Simulation summary

Compound & Symmetry & Case & Method & Remark & Surface energy per unit area [J m⁻²] \\
\hline
In5P4Sb & R3m, rhombohedral & (11-20) surface, 8.5 Å thin film & DFT (PBEsol) & - & 0.54 \\
Ni2GeSi & P21/m, monoclinic & (010) surface, 8.5 Å thin film & DFT (PBE) & doubtful: it includes the strain energy of another functional's geometry & 1.63 \\
AlBAsSb & R3m & (11-20) surface, 7.8 Å film & r2SCAN+D3(BJ) & doubtful: it includes the strain energy of another functional's geometry & 0.37 \\
ZrCoNiSi2 & I-4m2, tetragonal & (100) surface, 7.4 Å thin film & DFT-LDA & doubtful: it includes the strain energy of another functional's geometry & 2.76 \\